DFT results

When K2Sn2Se3 in P213 is calculated with rev-vdW-DF2, the formation energy is -0.84 eV per atom.
We ran r2SCAN+rVV10 on Au2 O6 Ru1 in P21/c and found that its largest atomic moment is 0.61 μB, its magnetisation is 0.00 T, its size of the spin polarisation at Fermi level is 0.00 % and its lead of parallel spins over the best other order is -22 meV per magnetic atom.